Calculated properties

formula, symmetry, system, theory, result
cesium uranium fluoride (CsUF6), R-3, (11-20) face, r2SCAN+rVV10, surface energy σ 0.2 J m⁻²
Pt-Cu compound Pt2Cu, Pnma, -, r²SCAN, modulus of rigidity 77 GPa; Young's modulus E 208 GPa